Formula & Space group & Functional & Remark & Result \\
\hline
In3Se2 & C2/m, no. 12 & DFT-LDA & - & calculated band gap 0.00 eV \\
TaCa2NaO5 & Immm, no. 71 & r2SCAN+D3(BJ)-ATM & without LO-TO splitting & highest Γ-point phonon frequency 762 cm⁻¹ \\